TaMnNiRh5 [Pmmm]; LDA (remark: doubtful: it includes the strain energy of another functional's geometry); energy of mixing from TaMnRh6 and TaMnNi6 in the P4/mmm structure 11.07 meV/atom
UNCl [P4/nmm]; HSE06; net magnetic moment 0.67 μB per atom